Relaxed structures from a DFT study of the reaction O-H* + O-B(OH)2* → (O)2B(OH)* + H2O (condensation; following O-H* + BCl3 → O-BCl2* + HCl and then O-BCl2* + H2O → O-BCl(OH)* + HCl and then O-BCl(OH)* + H2O → O-B(OH)2* + HCl; the grafted B is bonded to one O of the surface) on amorphous SiO2 with 4.1 OH per nm²

They can include metastable forms and reference structures, such as a clean host or a free molecule. Learned potentials proposed many of the starting structures, and made any amorphous part.

A slab (BClH12O61Si29), relaxed in r2SCAN+rVV10 with the first 34 atoms held:
104
Lattice="12.0481 0 0 -0.1842 12.0409 0 0 0 25" pbc="T T F"
H 6.495 8.504 6
H 1.397 2.37 6.221
H 5.891 4.253 6.189
H 11.44 11.547 6.235
O 0.269 11.591 6.618
O 0.771 2.226 6.933
O 8.161 3.645 7.092
H 10.633 4.226 7.212
Si 6.606 3.958 7.436
Si 6.571 8.685 7.449
Si 0.771 0.764 7.654
O 7.192 10.182 7.744
H 2.94 4.14 7.884
Si 9.444 3.98 8.027
O 5.941 2.668 8.148
O 7.549 7.546 8.092
O 5.076 8.57 8.086
O 2.237 0.405 8.21
O 6.488 5.182 8.481
O 9.145 0.083 8.704
O 11.695 0.874 8.784
O 9.067 5.368 8.81
O 3.884 10.753 8.875
O 9.703 2.679 8.951
Si 7.654 6.183 8.968
Si 7.948 10.878 9.001
Si 3.326 0.06 9.347
Si 10.2 1.178 9.301
Si 4.285 9.267 9.312
O 8.806 9.659 9.647
O 2.968 8.441 9.835
O 6.863 11.426 10.101
O 5.329 9.28 10.562
O 2.308 11.819 10.685
Si 3.012 4.298 9.329
O 3.012 5.892 9.464
O 4.472 1.164 9.661
Si 5.358 2.517 9.661
O 4.383 3.749 9.988
O 1.806 3.584 10.144
O 7.306 6.439 10.525
Si 2.847 7.022 10.577
O 6.534 2.629 10.789
O 10.335 1.095 10.903
Si 9.197 9.474 11.216
O 1.407 6.782 11.283
O 11.734 3.275 11.538
O 10.676 10.007 11.502
O 4.135 7.033 11.58
Si 1.303 3.31 11.663
O 9.007 7.958 11.714
Si 7.101 11.474 11.715
O 9.044 3.176 11.786
Si 10.463 2.361 11.915
Si 4.964 8.401 11.916
Si 7.61 2.435 11.978
Si 7.659 7.088 11.953
Si 2 0.284 12.135
O 7.937 0.86 12.06
O 8.171 10.35 12.098
O 1.954 1.916 12.213
O 0.322 11.794 12.341
O 6.412 7.991 12.505
O 1.713 4.566 12.63
Si 1.177 6.108 12.751
Si 11.434 10.579 12.809
O 5.87 11.305 12.76
O 3.984 9.259 12.867
O 7.955 5.991 13.091
O 0.247 9.32 13.336
O 2.741 11.614 13.264
O 10.742 1.826 13.4
O 11.718 6.107 13.354
O 7.092 2.77 13.493
O 1.958 7.166 13.719
O 10.415 11.238 13.901
Si 3.341 10.271 13.958
Si 1.147 8.441 14.364
Si 5.938 11.252 14.412
Si 10.342 0.695 14.484
Si 8.299 6.16 14.665
O 8.79 1.043 14.824
Si 7.395 1.813 14.763
O 9.713 6.93 14.836
Si 11.261 6.482 14.9
H 7.175 9.43 14.89
O 2.267 9.481 14.884
O 6.237 0.731 14.975
O 7.17 10.391 14.979
O 4.523 10.716 14.951
O 8.451 4.683 15.29
O 7.132 7.064 15.347
O 0.114 7.757 15.404
O 11.224 0.843 15.827
O 11.544 5.26 15.903
O 7.294 2.79 16.135
H 10.856 4.63 16.166
H 11.06 1.654 16.32
H 6.952 6.89 16.277
B 8.354 4.027 16.499
H 6.686 2.537 16.838
O 9.576 3.451 16.922
H 9.616 3.34 17.875
Cl 7.443 4.902 17.883

A slab (BClH12O61Si29), relaxed in r2SCAN+rVV10 with the first 34 atoms held:
104
Lattice="12.0481 0 0 -0.1842 12.0409 0 0 0 25" pbc="T T F"
H 6.495 8.504 6
H 1.397 2.37 6.221
H 5.891 4.253 6.189
H 11.44 11.547 6.235
O 0.269 11.591 6.618
O 0.771 2.226 6.933
O 8.161 3.645 7.092
H 10.633 4.226 7.212
Si 6.606 3.958 7.436
Si 6.571 8.685 7.449
Si 0.771 0.764 7.654
O 7.192 10.182 7.744
H 2.94 4.14 7.884
Si 9.444 3.98 8.027
O 5.941 2.668 8.148
O 7.549 7.546 8.092
O 5.076 8.57 8.086
O 2.237 0.405 8.21
O 6.488 5.182 8.481
O 9.145 0.083 8.704
O 11.695 0.874 8.784
O 9.067 5.368 8.81
O 3.884 10.753 8.875
O 9.703 2.679 8.951
Si 7.654 6.183 8.968
Si 7.948 10.878 9.001
Si 3.326 0.06 9.347
Si 10.2 1.178 9.301
Si 4.285 9.267 9.312
O 8.806 9.659 9.647
O 2.968 8.441 9.835
O 6.863 11.426 10.101
O 5.329 9.28 10.562
O 2.308 11.819 10.685
Si 3.009 4.295 9.329
O 3.011 5.89 9.458
O 4.473 1.163 9.663
Si 5.36 2.517 9.664
O 4.38 3.747 9.989
O 1.802 3.584 10.147
O 7.325 6.427 10.536
Si 2.849 7.019 10.572
O 6.531 2.636 10.8
O 10.331 1.084 10.903
Si 9.201 9.475 11.214
O 1.408 6.784 11.276
O 10.686 10.003 11.483
O 11.735 3.252 11.556
O 4.136 7.027 11.574
Si 1.304 3.307 11.667
O 9.008 7.962 11.722
Si 7.099 11.469 11.714
O 9.051 3.166 11.786
Si 10.461 2.341 11.925
Si 4.956 8.402 11.91
Si 7.611 2.437 11.989
Si 7.657 7.096 11.965
Si 2.005 0.285 12.134
O 7.919 0.859 12.068
O 8.189 10.363 12.096
O 1.965 1.917 12.219
O 0.323 11.801 12.34
O 6.406 8.006 12.489
O 1.704 4.568 12.63
Si 1.171 6.111 12.741
O 5.862 11.274 12.744
Si 11.446 10.569 12.788
O 3.958 9.251 12.852
O 7.931 6.05 13.159
O 11.707 6.14 13.325
O 0.273 9.318 13.305
O 2.735 11.615 13.272
O 10.727 1.791 13.409
O 7.131 2.782 13.514
O 1.962 7.157 13.717
O 10.434 11.206 13.904
Si 3.339 10.265 13.954
Si 1.151 8.435 14.351
Si 5.94 11.238 14.399
Si 10.316 0.661 14.486
Si 8.213 6.322 14.738
O 8.766 0.978 14.825
Si 7.393 1.792 14.774
O 6.206 0.731 14.926
Si 11.296 6.457 14.9
O 9.731 6.827 14.92
H 7.214 9.43 14.894
O 2.259 9.485 14.885
O 4.527 10.693 14.943
O 7.18 10.4 14.966
O 7.229 7.537 15.237
O 0.104 7.773 15.388
O 7.9 5.004 15.575
O 11.114 0.881 15.88
O 11.673 5.232 15.858
H 10.985 4.549 15.993
H 11.849 0.304 16.09
H 6.931 7.469 16.148
O 7.309 2.725 16.164
O 9.612 3.52 16.207
B 8.331 4.042 16.47
H 6.491 2.746 16.673
H 9.899 2.833 16.818
Cl 7.93 4.399 18.242

A slab (BClH12O61Si29), relaxed in r2SCAN+rVV10 with the first 34 atoms held:
104
Lattice="12.0481 0 0 -0.1842 12.0409 0 0 0 25" pbc="T T F"
H 6.495 8.504 6
H 1.397 2.37 6.221
H 5.891 4.253 6.189
H 11.44 11.547 6.236
O 0.269 11.59 6.618
O 0.771 2.226 6.933
O 8.161 3.645 7.092
H 10.634 4.226 7.212
Si 6.606 3.958 7.436
Si 6.571 8.685 7.449
Si 0.771 0.764 7.654
O 7.192 10.182 7.744
H 2.94 4.14 7.884
Si 9.444 3.98 8.027
O 5.941 2.668 8.148
O 7.549 7.546 8.092
O 5.076 8.57 8.086
O 2.237 0.405 8.21
O 6.488 5.182 8.481
O 9.145 0.083 8.704
O 11.695 0.874 8.784
O 9.067 5.368 8.81
O 3.884 10.753 8.875
O 9.703 2.679 8.951
Si 7.654 6.183 8.968
Si 7.948 10.878 9
Si 3.326 0.06 9.346
Si 10.2 1.178 9.301
Si 4.285 9.267 9.312
O 8.806 9.659 9.647
O 2.968 8.441 9.835
O 6.863 11.426 10.101
O 5.329 9.28 10.562
O 2.308 11.819 10.685
Si 3.013 4.297 9.329
O 3.012 5.892 9.464
O 4.472 1.164 9.661
Si 5.359 2.516 9.663
O 4.383 3.749 9.989
O 1.806 3.582 10.143
O 7.306 6.44 10.524
Si 2.848 7.021 10.577
O 6.531 2.624 10.798
O 10.333 1.094 10.903
Si 9.2 9.474 11.215
O 1.407 6.783 11.283
O 11.731 3.275 11.535
O 10.679 10.006 11.5
O 4.136 7.031 11.578
Si 1.301 3.309 11.662
O 9.008 7.958 11.712
Si 7.1 11.47 11.715
O 9.04 3.172 11.787
Si 10.46 2.361 11.914
Si 4.963 8.401 11.915
Si 7.607 2.431 11.987
Si 7.659 7.091 11.952
Si 2 0.282 12.135
O 7.933 0.855 12.072
O 8.175 10.35 12.096
O 1.951 1.915 12.214
O 0.324 11.79 12.344
O 6.412 7.993 12.504
O 1.711 4.565 12.629
Si 1.177 6.107 12.75
Si 11.432 10.577 12.81
O 5.866 11.291 12.753
O 3.978 9.256 12.865
O 7.956 5.997 13.092
O 0.241 9.316 13.341
O 2.743 11.614 13.264
O 10.741 1.827 13.399
O 11.719 6.107 13.354
O 7.099 2.765 13.506
O 1.959 7.166 13.718
O 10.409 11.239 13.897
Si 3.341 10.27 13.958
Si 1.147 8.438 14.366
Si 5.94 11.243 14.405
Si 10.355 0.696 14.487
Si 8.298 6.17 14.666
Si 7.408 1.804 14.777
O 9.717 6.927 14.844
O 8.811 1.054 14.857
Si 11.265 6.476 14.902
H 7.179 9.422 14.878
O 2.265 9.481 14.884
O 4.525 10.711 14.948
O 6.244 0.724 14.955
O 7.174 10.383 14.969
O 8.428 4.693 15.29
O 7.135 7.088 15.338
O 0.118 7.75 15.408
O 11.269 0.832 15.809
O 11.549 5.245 15.894
O 7.314 2.746 16.178
H 10.854 4.64 16.197
H 11.159 1.657 16.292
H 6.973 6.943 16.276
B 8.346 4.032 16.497
H 6.441 2.888 16.565
O 9.573 3.477 16.916
H 9.578 3.263 17.852
Cl 7.398 4.906 17.862

A slab (BClH12O61Si29), relaxed in r2SCAN+rVV10 with the first 34 atoms held:
104
Lattice="12.0481 0 0 -0.1842 12.0409 0 0 0 25" pbc="T T F"
H 6.495 8.504 6
H 1.397 2.37 6.221
H 5.891 4.253 6.189
H 11.44 11.547 6.235
O 0.269 11.591 6.618
O 0.771 2.226 6.933
O 8.161 3.645 7.092
H 10.633 4.226 7.212
Si 6.606 3.958 7.436
Si 6.571 8.685 7.449
Si 0.771 0.764 7.654
O 7.192 10.182 7.744
H 2.94 4.14 7.884
Si 9.444 3.98 8.027
O 5.941 2.668 8.148
O 7.549 7.546 8.092
O 5.076 8.57 8.086
O 2.237 0.405 8.21
O 6.488 5.182 8.481
O 9.145 0.083 8.704
O 11.695 0.874 8.784
O 9.067 5.368 8.81
O 3.884 10.753 8.875
O 9.703 2.679 8.951
Si 7.654 6.183 8.968
Si 7.948 10.878 9.001
Si 3.326 0.06 9.347
Si 10.2 1.178 9.301
Si 4.285 9.267 9.312
O 8.806 9.659 9.647
O 2.968 8.441 9.835
O 6.863 11.426 10.101
O 5.329 9.28 10.562
O 2.308 11.819 10.685
Si 3.013 4.298 9.329
O 3.02 5.894 9.455
O 4.473 1.162 9.66
Si 5.358 2.516 9.662
O 4.383 3.747 9.988
O 1.806 3.592 10.149
O 7.314 6.439 10.526
Si 2.849 7.019 10.571
O 6.533 2.623 10.792
O 10.333 1.095 10.904
Si 9.194 9.477 11.218
O 1.405 6.783 11.267
O 11.734 3.266 11.54
O 10.669 10.023 11.501
O 4.136 7.028 11.574
Si 1.303 3.314 11.669
O 9.001 7.967 11.728
Si 7.097 11.487 11.704
O 9.041 3.18 11.778
Si 10.457 2.363 11.917
Si 4.965 8.395 11.914
Si 7.609 2.44 11.984
Si 7.662 7.076 11.961
Si 2.006 0.287 12.139
O 7.943 0.863 12.062
O 8.166 10.358 12.108
O 1.965 1.921 12.213
O 0.319 11.816 12.358
O 6.409 7.975 12.508
O 1.695 4.578 12.633
Si 1.162 6.122 12.738
O 5.854 11.318 12.727
Si 11.422 10.602 12.81
O 3.983 9.254 12.862
O 7.965 5.977 13.094
O 11.695 6.15 13.315
O 0.235 9.35 13.342
O 2.749 11.609 13.263
O 10.718 1.836 13.408
O 7.092 2.773 13.495
O 1.941 7.182 13.705
O 10.362 11.252 13.88
Si 3.346 10.263 13.96
Si 1.134 8.454 14.361
H 7.965 10.297 14.415
Si 5.934 11.244 14.374
Si 10.322 0.714 14.498
Si 8.285 6.15 14.681
O 8.763 1.039 14.847
Si 7.366 1.829 14.783
O 9.694 6.934 14.841
O 6.225 0.714 14.946
Si 11.247 6.492 14.871
O 2.264 9.483 14.882
O 7.116 10.249 14.87
O 4.546 10.686 14.945
O 8.41 4.684 15.33
H 6.999 7.9 15.339
O 0.088 7.774 15.386
O 7.112 6.951 15.468
O 11.221 0.799 15.825
O 11.578 5.229 15.798
O 7.165 2.799 16.128
H 10.913 4.71 16.273
H 11.02 1.523 16.43
B 8.091 4.168 16.584
H 6.69 2.428 16.881
H 6.881 5.604 17.126
Cl 9.585 3.346 17.419
O 7.325 4.835 17.505

A slab (BH13O62Si29), relaxed in r2SCAN+rVV10 with the first 34 atoms held:
105
Lattice="12.0481 0 0 -0.1842 12.0409 0 0 0 25" pbc="T T F"
H 6.495 8.504 6
H 1.397 2.37 6.221
H 5.891 4.253 6.189
H 11.44 11.547 6.235
O 0.269 11.591 6.618
O 0.771 2.226 6.933
O 8.161 3.645 7.092
H 10.633 4.226 7.212
Si 6.606 3.958 7.436
Si 6.571 8.685 7.449
Si 0.771 0.764 7.654
O 7.192 10.182 7.744
H 2.94 4.14 7.884
Si 9.444 3.98 8.027
O 5.941 2.668 8.148
O 7.549 7.546 8.092
O 5.076 8.57 8.086
O 2.237 0.405 8.21
O 6.488 5.182 8.481
O 9.145 0.083 8.704
O 11.695 0.874 8.784
O 9.067 5.368 8.81
O 3.884 10.753 8.875
O 9.703 2.679 8.951
Si 7.654 6.183 8.968
Si 7.948 10.878 9.001
Si 3.326 0.06 9.347
Si 10.2 1.178 9.301
Si 4.285 9.267 9.312
O 8.806 9.659 9.647
O 2.968 8.441 9.835
O 6.863 11.426 10.101
O 5.329 9.28 10.562
O 2.308 11.819 10.685
Si 3.01 4.295 9.33
O 2.996 5.891 9.461
O 4.472 1.166 9.661
Si 5.366 2.518 9.674
O 4.384 3.752 9.985
O 1.806 3.586 10.154
O 7.32 6.416 10.538
Si 2.844 7.02 10.576
O 6.517 2.63 10.833
O 10.335 1.088 10.903
Si 9.204 9.476 11.213
O 1.407 6.791 11.294
O 11.728 3.266 11.546
O 10.694 9.988 11.492
O 4.138 7.024 11.569
Si 1.297 3.31 11.671
O 8.993 7.965 11.715
Si 7.105 11.486 11.7
O 9.037 3.177 11.77
Si 10.447 2.36 11.912
Si 4.951 8.402 11.907
Si 7.603 2.444 12.033
Si 7.647 7.092 11.961
Si 2.013 0.285 12.142
O 7.93 0.863 12.069
O 8.198 10.377 12.101
O 1.953 1.916 12.218
O 0.333 11.791 12.368
O 6.401 8.006 12.49
O 1.688 4.571 12.642
O 5.85 11.267 12.692
Si 1.175 6.119 12.762
O 3.944 9.248 12.839
Si 11.443 10.566 12.801
O 7.924 6.071 13.183
O 0.264 9.318 13.338
O 2.766 11.623 13.27
O 10.711 1.825 13.404
O 11.713 6.149 13.364
O 7.181 2.784 13.563
O 1.971 7.168 13.73
O 10.379 11.202 13.879
Si 3.365 10.271 13.952
Si 5.945 11.265 14.339
Si 1.181 8.454 14.368
Si 10.325 0.682 14.468
H 8.031 10.46 14.46
Si 8.248 6.54 14.709
O 9.727 7.209 14.721
O 8.77 0.923 14.834
O 7.159 10.29 14.838
O 6.21 0.731 14.852
Si 7.4 1.821 14.881
Si 11.218 6.607 14.872
O 2.285 9.504 14.892
O 4.585 10.651 14.925
H 7.105 8.493 15.109
O 7.168 7.552 15.358
O 0.146 7.799 15.425
O 11.287 0.928 15.744
O 8.296 5.244 15.681
O 11.339 5.406 15.938
H 10.695 4.695 15.972
O 7.243 2.602 16.261
H 11.374 0.247 16.411
H 7.996 2.971 16.746
B 8.255 5.268 17.055
H 7.246 6.906 17.259
O 8.899 4.21 17.662
O 7.661 6.222 17.806
H 8.845 4.25 18.621

A slab (BH13O62Si29), relaxed in r2SCAN+rVV10 with the first 34 atoms held:
105
Lattice="12.0481 0 0 -0.1842 12.0409 0 0 0 25" pbc="T T F"
H 6.495 8.504 6
H 1.397 2.37 6.221
H 5.891 4.253 6.189
H 11.44 11.547 6.235
O 0.269 11.591 6.618
O 0.771 2.226 6.933
O 8.161 3.645 7.092
H 10.633 4.226 7.212
Si 6.606 3.958 7.436
Si 6.571 8.685 7.449
Si 0.771 0.764 7.654
O 7.192 10.182 7.744
H 2.94 4.14 7.884
Si 9.444 3.98 8.027
O 5.941 2.668 8.148
O 7.549 7.546 8.092
O 5.076 8.57 8.086
O 2.237 0.405 8.21
O 6.488 5.182 8.481
O 9.145 0.083 8.704
O 11.695 0.874 8.784
O 9.067 5.368 8.81
O 3.884 10.753 8.875
O 9.703 2.679 8.951
Si 7.654 6.183 8.968
Si 7.948 10.878 9.001
Si 3.326 0.06 9.347
Si 10.2 1.178 9.301
Si 4.285 9.267 9.312
O 8.806 9.659 9.647
O 2.968 8.441 9.835
O 6.863 11.426 10.101
O 5.329 9.28 10.562
O 2.308 11.819 10.685
Si 3.006 4.3 9.329
O 3.009 5.896 9.454
O 4.471 1.164 9.659
Si 5.356 2.519 9.663
O 4.375 3.748 9.986
O 1.796 3.603 10.152
O 7.318 6.441 10.527
Si 2.848 7.02 10.572
O 6.525 2.631 10.795
O 10.33 1.099 10.904
Si 9.197 9.486 11.219
O 1.407 6.788 11.279
O 10.669 10.039 11.506
O 11.727 3.27 11.551
O 4.139 7.024 11.57
Si 1.297 3.32 11.671
O 9.002 7.974 11.731
Si 7.095 11.49 11.703
O 9.028 3.184 11.772
Si 10.442 2.369 11.916
Si 4.965 8.394 11.912
Si 7.593 2.448 11.999
Si 7.666 7.08 11.961
Si 2.012 0.296 12.138
O 7.924 0.869 12.063
O 8.173 10.369 12.108
O 1.969 1.93 12.21
O 0.322 11.835 12.366
O 6.406 7.965 12.516
O 1.69 4.581 12.643
O 5.847 11.281 12.708
Si 1.168 6.129 12.751
O 3.966 9.246 12.848
Si 11.42 10.624 12.814
O 7.983 5.974 13.09
O 11.704 6.15 13.345
O 0.245 9.369 13.33
O 2.763 11.622 13.259
O 10.694 1.848 13.411
O 7.08 2.796 13.501
O 1.941 7.197 13.716
Si 3.359 10.272 13.948
O 10.367 11.267 13.897
Si 1.147 8.487 14.353
H 7.983 10.318 14.419
Si 5.941 11.239 14.356
Si 10.269 0.73 14.497
Si 8.372 6.113 14.658
O 8.709 1.034 14.823
Si 7.31 1.856 14.817
O 9.718 7.006 14.809
O 6.177 0.714 14.889
Si 11.271 6.559 14.888
O 2.272 9.511 14.881
O 7.133 10.267 14.87
O 4.565 10.655 14.936
O 8.712 4.652 15.269
H 6.947 7.689 15.417
O 0.101 7.839 15.398
O 7.178 6.762 15.547
O 11.142 0.873 15.845
O 11.612 5.387 15.933
H 11.126 4.556 15.984
O 7.103 2.775 16.142
H 10.908 1.659 16.355
B 8.808 4.311 16.601
H 6.622 2.361 16.862
O 9.803 3.391 16.917
H 7.557 5.622 17.312
O 8.183 4.955 17.621
H 9.891 3.328 17.874

A slab (BH11O61Si29), relaxed in r2SCAN+rVV10 with the first 34 atoms held:
102
Lattice="12.0481 0 0 -0.1842 12.0409 0 0 0 25" pbc="T T F"
H 6.495 8.504 6
H 1.397 2.37 6.221
H 5.891 4.253 6.189
H 11.44 11.547 6.235
O 0.269 11.591 6.618
O 0.771 2.226 6.933
O 8.161 3.645 7.092
H 10.633 4.226 7.212
Si 6.606 3.958 7.436
Si 6.571 8.685 7.449
Si 0.771 0.764 7.654
O 7.192 10.182 7.744
H 2.94 4.14 7.884
Si 9.444 3.98 8.027
O 5.941 2.668 8.148
O 7.549 7.546 8.092
O 5.076 8.57 8.086
O 2.237 0.405 8.21
O 6.488 5.182 8.481
O 9.145 0.083 8.704
O 11.695 0.874 8.784
O 9.067 5.368 8.81
O 3.884 10.753 8.875
O 9.703 2.679 8.951
Si 7.654 6.183 8.968
Si 7.948 10.878 9.001
Si 3.326 0.06 9.347
Si 10.2 1.178 9.301
Si 4.285 9.267 9.312
O 8.806 9.659 9.647
O 2.968 8.441 9.835
O 6.863 11.426 10.101
O 5.329 9.28 10.562
O 2.308 11.819 10.685
Si 3.012 4.296 9.329
O 3.02 5.893 9.452
O 4.472 1.163 9.659
Si 5.361 2.515 9.666
O 4.381 3.746 9.988
O 1.804 3.599 10.157
O 7.308 6.415 10.533
Si 2.855 7.018 10.567
O 6.526 2.626 10.804
O 10.338 1.089 10.902
Si 9.198 9.473 11.216
O 1.412 6.784 11.268
O 11.723 3.268 11.541
O 10.68 9.992 11.52
O 4.138 7.027 11.573
Si 1.291 3.31 11.669
O 8.993 7.956 11.7
Si 7.104 11.486 11.706
O 9.036 3.182 11.768
Si 10.445 2.359 11.912
Si 4.959 8.402 11.912
Si 7.604 2.438 11.999
Si 7.649 7.082 11.955
Si 2.007 0.28 12.142
O 7.946 0.863 12.05
O 8.18 10.362 12.105
O 1.946 1.915 12.214
O 0.331 11.783 12.369
O 6.404 7.991 12.498
O 1.672 4.574 12.645
Si 1.171 6.126 12.735
O 5.865 11.305 12.73
Si 11.428 10.577 12.829
O 3.967 9.254 12.852
O 7.943 6.035 13.15
O 11.694 6.182 13.302
O 2.76 11.616 13.268
O 10.7 1.835 13.405
O 0.232 9.318 13.379
O 7.123 2.774 13.513
O 1.96 7.171 13.71
O 10.381 11.235 13.902
Si 3.364 10.272 13.961
Si 1.175 8.447 14.377
Si 5.952 11.258 14.382
Si 10.32 0.704 14.499
H 8.011 10.375 14.531
O 9.693 7.318 14.638
Si 8.311 6.453 14.685
O 8.754 0.967 14.832
Si 7.381 1.84 14.838
Si 11.161 6.656 14.779
O 6.23 0.722 14.937
O 2.288 9.486 14.892
O 7.121 10.242 14.879
O 4.568 10.675 14.942
H 6.995 8.177 15.273
O 7.14 7.236 15.445
O 0.147 7.737 15.421
O 8.643 5.079 15.517
O 11.024 5.337 15.717
O 11.241 0.84 15.809
B 9.883 4.618 15.946
H 7.347 3.735 15.974
O 7.325 2.783 16.152
H 11.162 1.68 16.281
O 9.984 3.428 16.591
H 9.109 3.018 16.713

A slab (BH11O61Si29), relaxed in r2SCAN+rVV10 with the first 34 atoms held:
102
Lattice="12.0481 0 0 -0.1842 12.0409 0 0 0 25" pbc="T T F"
H 6.495 8.504 6
H 1.397 2.37 6.221
H 5.891 4.253 6.189
H 11.44 11.547 6.235
O 0.269 11.591 6.618
O 0.771 2.226 6.933
O 8.161 3.645 7.092
H 10.633 4.226 7.212
Si 6.606 3.958 7.436
Si 6.571 8.685 7.449
Si 0.771 0.764 7.654
O 7.192 10.182 7.744
H 2.94 4.14 7.884
Si 9.444 3.98 8.027
O 5.941 2.668 8.148
O 7.549 7.546 8.092
O 5.076 8.57 8.086
O 2.237 0.405 8.21
O 6.488 5.182 8.481
O 9.145 0.083 8.704
O 11.695 0.874 8.784
O 9.067 5.368 8.81
O 3.884 10.753 8.875
O 9.703 2.679 8.951
Si 7.654 6.183 8.968
Si 7.948 10.878 9.001
Si 3.326 0.06 9.347
Si 10.2 1.178 9.301
Si 4.285 9.267 9.312
O 8.806 9.659 9.647
O 2.968 8.441 9.835
O 6.863 11.426 10.101
O 5.329 9.28 10.562
O 2.308 11.819 10.685
Si 3.002 4.301 9.331
O 3 5.896 9.468
O 4.47 1.165 9.661
Si 5.356 2.521 9.662
O 4.371 3.748 9.985
O 1.792 3.606 10.158
O 7.34 6.422 10.541
Si 2.848 7.025 10.581
O 6.532 2.652 10.781
O 10.364 1.104 10.9
Si 9.197 9.481 11.218
O 1.409 6.799 11.301
O 10.679 10.021 11.49
O 11.733 3.28 11.58
O 4.133 7.034 11.584
Si 1.301 3.321 11.678
O 9.011 7.969 11.732
Si 7.114 11.499 11.705
O 9.05 3.193 11.779
Si 10.455 2.361 11.924
Si 4.97 8.401 11.913
O 7.984 0.876 11.963
Si 7.615 2.44 11.966
Si 7.671 7.08 11.977
Si 2.021 0.299 12.137
O 8.178 10.367 12.108
O 1.971 1.931 12.214
O 0.34 11.814 12.354
O 6.414 7.99 12.492
O 1.698 4.581 12.654
Si 1.181 6.125 12.764
Si 11.457 10.585 12.787
O 5.891 11.373 12.76
O 3.987 9.272 12.85
O 7.961 6.041 13.177
O 0.293 9.321 13.275
O 2.776 11.639 13.26
O 10.703 1.811 13.413
O 11.715 6.151 13.373
O 7.095 2.725 13.473
O 1.965 7.17 13.748
Si 3.378 10.295 13.95
O 10.439 11.201 13.907
Si 1.185 8.488 14.342
Si 5.946 11.304 14.414
Si 10.286 0.662 14.474
O 8.684 0.829 14.667
H 8.022 10.523 14.672
Si 7.386 1.808 14.8
Si 8.213 6.378 14.762
Si 11.26 6.61 14.883
O 9.717 6.999 14.866
O 2.29 9.522 14.875
O 7.118 10.291 14.913
O 4.567 10.692 14.947
O 6.183 0.763 15.008
H 7.113 8.336 15.162
O 7.146 7.395 15.386
O 0.124 7.863 15.401
O 8.145 5.031 15.622
O 11.066 0.845 15.868
O 11.522 5.381 15.937
O 7.535 2.798 16.049
B 8.487 3.793 16.055
H 10.781 1.627 16.362
H 10.39 4.172 16.359
O 9.74 3.449 16.462
H 0.205 5.498 16.549

A slab (BH11O61Si29), relaxed in r2SCAN+rVV10 with the first 34 atoms held:
102
Lattice="12.0481 0 0 -0.1842 12.0409 0 0 0 25" pbc="T T F"
H 6.495 8.504 6
H 1.397 2.37 6.221
H 5.891 4.253 6.189
H 11.44 11.547 6.235
O 0.269 11.591 6.618
O 0.771 2.226 6.933
O 8.161 3.645 7.092
H 10.633 4.226 7.212
Si 6.606 3.958 7.436
Si 6.571 8.685 7.449
Si 0.771 0.764 7.654
O 7.192 10.182 7.744
H 2.94 4.14 7.884
Si 9.444 3.98 8.027
O 5.941 2.668 8.148
O 7.549 7.546 8.092
O 5.076 8.57 8.086
O 2.237 0.405 8.21
O 6.488 5.182 8.481
O 9.145 0.083 8.704
O 11.695 0.874 8.784
O 9.067 5.368 8.81
O 3.884 10.753 8.875
O 9.703 2.679 8.951
Si 7.654 6.183 8.968
Si 7.948 10.878 9.001
Si 3.326 0.06 9.347
Si 10.2 1.178 9.301
Si 4.285 9.267 9.312
O 8.806 9.659 9.647
O 2.968 8.441 9.835
O 6.863 11.426 10.101
O 5.329 9.28 10.562
O 2.308 11.819 10.685
Si 3.021 4.295 9.33
O 3.02 5.891 9.464
O 4.472 1.163 9.659
Si 5.367 2.512 9.667
O 4.393 3.749 9.988
O 1.817 3.583 10.15
O 7.307 6.428 10.528
Si 2.849 7.02 10.575
O 6.534 2.609 10.805
O 10.351 1.095 10.901
Si 9.197 9.471 11.215
O 1.404 6.781 11.275
O 11.734 3.282 11.532
O 10.681 9.989 11.506
O 4.131 7.036 11.583
Si 1.302 3.309 11.665
O 8.998 7.957 11.713
Si 7.108 11.49 11.707
O 9.046 3.183 11.764
Si 10.46 2.369 11.905
Si 4.958 8.406 11.915
O 7.978 0.856 12.048
Si 7.62 2.429 11.997
Si 7.648 7.089 11.952
Si 2.003 0.276 12.142
O 8.171 10.352 12.104
O 1.941 1.91 12.217
O 0.327 11.777 12.37
O 6.406 7.998 12.497
O 1.7 4.569 12.635
Si 1.173 6.115 12.744
O 5.869 11.34 12.737
Si 11.421 10.57 12.82
O 3.983 9.265 12.866
O 7.928 6.028 13.131
O 11.709 6.13 13.34
O 2.753 11.615 13.269
O 10.732 1.842 13.396
O 0.214 9.315 13.389
O 7.142 2.756 13.511
O 1.958 7.173 13.708
O 10.347 11.23 13.868
Si 3.362 10.277 13.97
Si 1.157 8.437 14.382
Si 5.958 11.281 14.388
Si 10.354 0.701 14.476
H 7.998 10.359 14.482
Si 8.239 6.358 14.696
O 9.694 7.058 14.784
O 8.821 1.02 14.888
Si 7.432 1.865 14.862
Si 11.216 6.522 14.864
O 2.281 9.481 14.887
O 7.118 10.237 14.861
O 4.563 10.713 14.945
O 6.296 0.729 14.972
H 7.026 8.22 15.216
O 7.115 7.274 15.409
O 0.138 7.718 15.423
O 8.287 4.941 15.489
O 11.357 0.753 15.738
O 11.305 5.233 15.838
H 10.457 4.814 16.021
O 7.332 2.872 16.109
B 7.276 4.24 16.131
H 11.537 1.592 16.166
H 6.291 5.809 16.707
O 6.264 4.846 16.784
